Computed values

Task: estimate the MS-B86bl result for tetragonal Hg5CrNi2O8 (No. 123).
Answer: magnetic moment 0.4 μB/atom

Q: What does r2SCAN+rVV10 give for cubic ScIrCoGe (No. 216)?
A: The magnetic moment is 0.3 μB/atom.